crystal & symmetry & case & method & specific surface energy [J/m^2] \\
\hline
SrGa2Si2O8 & P21/c & (102) surface, ending in GaO2 over Ga & r2SCAN & 0.86 \\
HoOs2Si2 & I4/mmm & (103) surface, ending in Os over Si & r2SCAN & 2.01 \\
La3BiSe6 & Cmc21 & (010) surface, ending in 3 Se over Bi & r²SCAN+rVV10 & 0.64 \\
B2CuF8 & C2/m & (100) surface plane, outermost layer F, subsurface B, F and 2 F & r²SCAN+rVV10 & 0.17 \\
Ni2SnTm2 & P4/mbm & (110) surface plane, outermost layer half a layer of Sn, subsurface Tm & r2SCAN & 1.49 \\
Gd3ZnAlS7 & P63 & (10-10) surface, ending in half a plane of Zn over S & r2SCAN & 0.55 \\
MoPt3Si4 & Pnma & (100) surface plane, outermost layer 2 Si, subsurface MoPt3 & r2SCAN & 2.06 \\
chalcopyrite AgGaSe2 & - & (110) surface plane, outermost layer Se, subsurface AgGa & r²SCAN+rVV10 & 0.47 \\
Ba4OSn2 & P21/m & (110) surface plane, outermost layer Ba, subsurface Ba and Sn & r2SCAN & 0.38 \\
Ca2MnO6Ta & P21/m & (12-1) surface plane, outermost layer half a layer of O, subsurface half a layer of O and 2 O & r²SCAN+U & 1.09 \\
Ba2InLaTe5 & Cmc21 & (010) surface plane, outermost layer LaTe, subsurface Te & r²SCAN+rVV10 & 0.50 \\
SrCr2(P2O7)2 & P-1 & (-112) surface, ending in O over half a plane of O and O & r²SCAN+U & 1.08 \\
α-O8P2Zn3 & - & (001) surface plane, outermost layer ZnO, subsurface O & r2SCAN & 0.46 \\
calcium ferrite (CaFe2O4) & - & (001) surface plane, outermost layer O, subsurface O and Ca & r²SCAN+U & 1.35 \\
Ba4Fe3Se10 & P21/c & (001) surface plane, outermost layer Se, subsurface Ba & r²SCAN+rVV10 & 0.58 \\
A15 Mo3Si & Pm-3n & (110) surface plane, outermost layer half a layer of Si, subsurface Mo & r2SCAN & 2.77 \\